Calculated properties

[DFT (r2SCAN)] MgNi8 (space group I4/mmm): states at the Fermi level = 1.03 per eV per atom
[DFT (r2SCAN)] CaZn2In2 (space group I4/mmm): states at the Fermi level = 0.36 per eV per atom
[DFT (r2SCAN)] SrAgAu (space group Pnma): states at the Fermi level = 0.30 per eV per atom
[DFT (r2SCAN)] Nb3Al2 (space group P4/mbm): states at the Fermi level = 0.37 per eV per atom